Simulation summary

Ca_In in rock-salt InP (Fm-3m, cubic) (on 1 of 16 sublattice sites) was studied in GGA-PBEsol, where its DOS near E_F (about ±0.4 eV) equals 0.491 states/eV per atom.
Within GGA-PBEsol, Sn2In2Ag (I4mm, tetragonal) (remark: without LO-TO splitting) is found to have a maximum zone-center phonon frequency (no LO-TO splitting) of 112 cm-1.
Within MACE-MPA-0 (machine-learned potential), P_O (5-fold site) in Ru2Ba3KO9 (P-3m1, trigonal) (on 1 of 18 sublattice sites) (remark: not the ground state) is found to have a substitutional energy of 3.71 eV.
PdRbCsSe2 (C2/m, monoclinic) was studied in r2SCAN+SOC (remark: doubtful), where its hole effective mass (harmonic mean over directions) equals 1.432 mₑ.
Within PBEsol+DMFT, Li_Mn in Heusler Co2MnGe (on 1 of 8 sublattice sites) is found to have a highest long-lived on-site d-electron moment in the paramagnetic (PM) phase of 3.377 Bohr magnetons and a largest instantaneous d-shell magnetic moment of 3.564 Bohr magnetons.
Within SCAN+rVV10, Cu4Pt3 (C2/m, monoclinic) is found to have a calculated VBM–CBM gap of 0.00 eV.
Within DFT-LDA, NiPd2Sc (P4/mmm, tetragonal) is found to have a DOS near E_F (about ±0.4 eV) of 0.932 states/eV per atom and a largest atomic spin magnetic moment of 0.002 Bohr magnetons.
BaLaTe2 (R3m) was studied in MS-PBEl, where its DOS near E_F (about ±0.4 eV) equals 0.517 states/eV per atom.
Neutral Mg_Ni in Ni3Mg2B (R-3m, rhombohedral) (periodic cell with 24 atoms) was studied in GGA-PBEsol, where its DOS near E_F (about ±0.4 eV) equals 0.445 states/eV per atom.
Within r²SCAN, SnRh3 (I4/mmm, tetragonal) is found to have a DOS near E_F (about ±0.2 eV) of 1.283 states/eV per atom and a Fermi velocity averaged over the Fermi surface of 2.128 10⁵ m/s.
In_Ni in L12 FeNi3 (with 16.7% indium) was studied in HSE, where its DOS near E_F (about ±0.4 eV) equals 0.211 states/eV per atom, its electron spin polarization in an energy window around E_F equals -6.84 %, its net μ_spin per cell equals 11.1 Bohr magnetons and its largest atomic spin magnetic moment equals 3.520 Bohr magnetons.
Within r2SCAN+SOC, the (0001) surface of Y2Pt6P (R-3m) (5.7 Å film) is found to have a work function Φ of 4.94 eV.